Computed values

* BaMgRhIn3 (Pmma, orthorhombic): r2SCAN real part of the dielectric function at 633 nm -4.0, imaginary part of the dielectric function at 633 nm 19
* Mg6Ga8Al (R-3): r2SCAN free-carrier plasma energy without interband screening 5.99 eV, minimum Drude plasma frequency over polarization directions 5.87 eV, ħω of the lowest plasmon 13.15 eV, localised surface plasmon Q factor (−ε1/ε2) for 633 nm light 1.7, solar-weighted absorptance of an optically thick sample 17 %, luminous transmittance of a 10 nm thick film 19 %